At the GGA-PBEsol level, ScCu4Cd (F-43m) shows an E_form of -0.2 eV atom⁻¹.
At the LDA level, SrZrN2 (I-42d) (6 GPa) shows a computed minimum direct energy gap of 2.543 eV.
At the BEEF-vdW level, TbPtSb (F-43m) shows a density of states within about 0.2 eV of the Fermi energy of 2.014 states/eV per atom, a ⟨vF⟩ of 0.430 10⁵ m/s, a spin polarization near the Fermi level of -94.34 % and a largest single-site spin moment (m_max) of 5.714 μ_B.
At the GGA-PBEsol level, In2GaAl2N5 (I-4m2) shows a CBM effective mass of 0.15 m0.